Computed values

SrZrO3 in Pnma was studied in PW91, where its calculated largest spacing between adjacent energy levels near the Fermi level equals 3.728 eV and its calculated energy of the lowest unoccupied state relative to the highest occupied state equals 3.728 eV.